Simulation summary

compound	space group	functional	longitudinal sound velocity vl (polycrystalline) [km/s]	polycrystalline transverse sound velocity [km/s]	Debye temperature derived from elastic moduli [K]
Ba2LuO6Pd	Fm-3m	MACE-MPA-0 (machine-learned potential)	5.278	2.946	398.9
FePtSi2	P4/mmm	DFT-PBEsol	5.300	2.402	347.7
N3W2Zr	Cm	DFT-PBEsol	6.797	3.881	584.2
CoGaHfOs	F-43m	PET-OMat-S (machine-learned potential)	4.595	2.347	318.6
HfTiB4	Pmmm	DFT-PBEsol	8.592	5.611	877.1
MoW3C4	Cm	DFT (r2SCAN)	4.949	2.632	389.9
AlMoTaTi	F-43m	DFT (r2SCAN)	5.431	2.626	346.5
Ag2Al2Se3S	C2	DFT (LDA)	3.930	1.906	226.4